DFT results

[LAK on r²SCAN geometries] amorphous-phase InGaZnO4, O atom (bonded to 2 In and 1 Ga; 3.49 Å from the defect) at an O vacancy (charge +2; the missing O was bonded to 2 In and 2 Zn; nearest metals Zn at 2.1 Å, In at 2.3 Å, In at 2.4 Å, Zn at 2.6 Å and Ga at 3.2 Å) (remark: such values missed their lab check; a learned potential made the glass): quadrupole coupling C_Q of ¹⁷O = 5.29 MHz